Computed values

Calculations on surface-bound SiClCH2CHCH2 on silicon-terminated CoSi2(111) with rev-vdW-DF2 yield a Si-Cl bond length within the adsorbate of 2.10 Å.
Calculations on SiClN(C(CH3)(NCH3))(CH3) adsorbed on Ni/Si-terminated NiSi(111) with rev-vdW-DF2 (remark: some starts fell apart, so it may be short-lived) yield a Si-Cl bond length within the adsorbate of 2.11 Å.